DFT results

CoNi4Cu3 [P2/m], +2% biaxial strain in the (001) plane, other dimensions held / WC / net magnetic moment μ 0.43 μ_B/atom
Mn16PbGe [C2/m] / DFT (PBEsol) / minimum optical phonon frequency ω_min at the Γ point (imaginary modes negative) 78.81 cm^-1
Pb3Cl2Br4 [P-3m1] / rev-vdW-DF2 (remark: doubtful: it relaxed to a cell whose proportions differ from the given one's by over 8%) / median photon energy of the optical transitions 5.264 eV / directionally averaged hole effective mass (harmonic mean) 2.143 m0
Ac2SH4 [R-3m] / DFT (PBEsol) / average electron effective mass 0.58 m0